Task: estimate the HSE06 hybrid DFT result for iodine monochloride in P2<sub>1</sub>/c.
Answer: calculated minimum vertical gap between the valence and conduction bands 2.80 eV and calculated electronic band gap E<sub>g</sub> with SOC included 2.60 eV

Task: estimate the DFT (PBEsol) result for the RhTi<sub>9</sub>Sc<sub>8</sub>B<sub>36</sub> (0001) surface in R-3m.
Answer: surface energy γ 3.3 J/m²